Simulation summary

Compound; Case; Theory; Remark; Energy of the transition state with respect to the neutral site plus free HCl [eV]
regular Si–Si bond near the Si(001)/SiO2 interface; 0.2 Å into the amorphous SiO2 from interface 2, total charge 0, reaction: Si-Si + HCl → Si-Cl + H-Si; HSE06; "one path at one site in one model; an end point may not be fully relaxed; more than one step, with one saddle converged; not checked against measurements"; 3.12